When BiAs2SbSe2Te4 (Pm) is calculated with MGGAC, the theoretical band gap is 0.53 eV.
When the (010) surface of CsKC2 (Pnma) (11.7 Å film) is calculated with PET-MAD-S 1.6+D3(BJ) (machine-learned potential), the surface energy per unit area is 0.38 J m⁻².
We ran HSE06 on RbCuFCl2 (I4/mcm) and found that its N(E) within ~0.4 eV of EF is 0.144 states/eV per atom.
We ran PET-OMat-S (machine-learned potential) on copper replacing iridium (site 2 of 2) in Ir4MnV3 (Cmmm) (on 1 of 16 sublattice sites) and found that its substitution energy E_sub is 1.22 eV.
When the (110) surface of Ti8C3N2 (C2/m) (15.4 Å film) is calculated with PBEsol, the work function Φ is 3.32 eV.
We ran DSH on PdK2Se2 (Immm) and found that its theoretical maximum gap around the Fermi energy is 2.191 eV and its theoretical HOMO-LUMO energy gap ΔEHL is 2.191 eV.
When the ordered In0.4Al0.6N(100) surface (C2) (10.9 Å thick layer) is calculated with N12, the conduction band minimum below the vacuum level is 3.22 eV.
We ran LDA on the ScAsTe(100) surface (P4/nmm) (5.8 Å thick layer) (remark: doubtful: it includes the strain energy of another functional's geometry) and found that its surface energy per unit area is 1.20 J m⁻².
We ran PBEsol on osmium replacing iron (13-fold site) in diiron silicide (Fe2Si) (P-62m) (on 1 of 18 sublattice sites) (remark: doubtful: it relaxed to a cell whose proportions differ from the given one's by over 8%) and found that its N(E) within ~0.4 eV of EF is 0.894 states/eV per atom, its electron spin polarization in an energy window around EF is -28.51 %, its total spin magnetic moment of the cell is 29.73 Bohr magnetons and its highest spin moment of any atom is 2.171 Bohr magnetons.
When a neutral Cu vacancy (6-fold site) in Sc3Cu4Sn2 (P31m) (27-atom cell) is calculated with HSEsol, the N(E) within ~0.4 eV of EF is 0.467 states/eV per atom.
We ran r²SCAN+D3(BJ) on a two-dimensional (2D) nanosheet of ordered MoS1.25Se0.5Te0.25 (Pm) (1-layer-thick film) (remark: doubtful) and found that its direction-averaged hole mass mh (harmonic mean) is 0.626 m0.
When germanium replacing boron in BaBF5 (Pmn2_1) (on 1 of 4 sublattice sites) is calculated with LDA, the total spin magnetic moment of the cell is 1 Bohr magnetons and the highest spin moment of any atom is 0.365 Bohr magnetons.